compound, symmetry, method, remark, result
scheelite CaWO4(001)/cubic C(100) interface, -, r2SCAN+rVV10 with HSE06 band edges, -, valence band offset Ev(CaWO4) − Ev(C) -3.57 eV; conduction band offset Ec(CaWO4) − Ec(C) -3.29 eV
CdS0.0625Se0.3125Te0.625/Cd0.25Mg0.75Te on MgTe(001), -, HSE06 with spin–orbit coupling, -, conduction band offset Ec(Cd0.25Mg0.75Te) − Ec(CdS0.0625Se0.3125Te0.625) 1.03 eV; valence band offset Ev(CdS0.0625Se0.3125Te0.625) − Ev(Cd0.25Mg0.75Te) 0.345 eV; calculated band gap of CdS0.0625Se0.3125Te0.625 1.11 eV; calculated band gap of Cd0.25Mg0.75Te 2.48 eV
ML SnSe2 contacted by Au(100), -, r2SCAN+rVV10, -, unrelaxed work of adhesion 0.985 J/m²; monolayer–substrate separation 2.33 angstrom; contact work function 5.15 eV; vacuum level (VL) shift due to the added sheet -0.115 eV
Ba3O, Cmme, r²SCAN, -, ρ_calc 3.20 g/cm^3; formation energy ΔEcp relative to the most competing phases 19 meV per atom; cohesive energy per atom 3.61 eV/atom; DOS at EF 0.82 per eV per atom
CdPSe3/SnS vdW heterojunction, -, r2SCAN+rVV10 with HSE06 band edges, this method failed a lab check: barrier for holes, valence band offset Ev(SnS) − Ev(CdPSe3) 1.11 eV
"orthorhombic SrCO3(100)/hexagonal WSe2(0001) interface, coincidence cell 2", -, r2SCAN+rVV10 with HSE06 band edges, -, valence band offset Ev(SrCO3) − Ev(WSe2) -2.16 eV; conduction band offset Ec(SrCO3) − Ec(WSe2) 2.83 eV
"MoSi2-type TaNi2(001)/cubic C(100) stack, coincidence cell 2", -, r2SCAN+rVV10, -, shortest interatomic distance across the interface 1.80 angstrom; interface dipole (ID) -0.672 eV
tetragonal Cs2HgO2(001)/rock-salt MgO(100) stack, -, r2SCAN+rVV10, -, work of separation per unit area 0.249 J/m²; shortest interatomic distance across the interface 3.19 angstrom; interface dipole (ID) -0.762 eV
P4/nmm TaMoN(001) on Pmmn Cu3Ge(001), -, r2SCAN+rVV10, -, work of separation per unit area 1.60 J/m²; shortest interatomic distance across the interface 2.20 angstrom; work function of TaMoN minus that of Cu3Ge -1.95 eV
orthorhombic Nb2B3(010)/rhombohedral BaSiF6(10-10), -, r2SCAN+rVV10 with HSE06 band edges, this method failed a lab check: a barrier's change between two metals on one substrate, n-type Schottky barrier 2.93 eV; p-type Schottky barrier 7.38 eV
Au(001) on a rock salt-structured HfN(110) substrate, -, r2SCAN+rVV10, -, interface separation energy 2.98 J/m²; work of adhesion (capped at twice the metal surface energy) 2.79 J/m²; contact angle 0 °; equilibrium interfacial distance d0 2.23 angstrom
tetragonal V8N(100)/tetragonal MgH2(100) stack, -, r2SCAN+rVV10, -, shortest interatomic distance across the interface 1.79 angstrom; interface dipole (ID) 1.13 eV
Pnma BaCu2Se2(101) on R-3m Sb2Te3(0001), -, r2SCAN+rVV10, -, work of separation per unit area 0.404 J/m²; shortest interatomic distance across the interface 2.65 angstrom; interface dipole (ID) 0.0767 eV
"P63/mmc Os(0001) on Fm-3m LiH(100), fit 2", -, r2SCAN+rVV10 with HSE06 band edges, this method failed a lab check: a barrier's change between two metals on one substrate, n-type Schottky barrier -0.0517 eV; p-type Schottky barrier 4.01 eV
"orthorhombic ScGe(010)/perovskite GdScO3(100), coincidence cell 3", -, r2SCAN+rVV10 with HSE06 band edges, this method failed a lab check: a barrier's change between two metals on one substrate; 4f levels left out, n-type Schottky barrier 2.10 eV; p-type Schottky barrier 4.18 eV
Fm-3m VH2(111) on R-3c InF3(0001), -, r2SCAN+rVV10, this method failed a lab check: work of separation, work of separation per unit area 0.581 J/m²